Computed values

| Crystal | Symmetry | System | Theory | Remark | Result |
|---|---|---|---|---|---|
| TiVSn2S8 | P2/m | +2% biaxial strain in the (001) plane, other dimensions held | r²SCAN+D3(BJ) | - | net magnetic moment μ 0.1 μ_B/atom |
| C4H5BrN2O | P-1 | under biaxial strain of -2% in the (001) plane | r²SCAN+rVV10 | - | computed direct gap E_g,dir 4.180 eV |
| KYbBr3 | Pm-3m | - | MACE-MPA-0 (machine-learned potential) | without LO-TO splitting | ω_max(Γ) 151 cm^-1 |
| TiBiO3 | Pm-3m | - | PET-OMat-S (machine-learned potential) | - | polycrystalline P-wave velocity 5.618 km s⁻¹; shear sound speed (polycrystalline) 2.667 km s⁻¹; Θ_D (elastic) 385.2 K |
| Cu2InMnSe4 | I-42m | - | HSE06 | - | computed bandgap 0.0 eV |
| Mg2Pb3Se3S2 | Imm2 | -0.75% uniaxial strain along [100] | r2SCAN | - | V/N 25 A^3/atom |
| Fe3GaAl2 | P4/mmm | - | MS-PBEl | doubtful: it includes the strain energy of another functional's geometry | ΔE_f -0.2 eV/atom |
| Hf2Ti2IrCu | P4/mmm | - | r2SCAN | - | ΔE_f -0.4 eV/atom |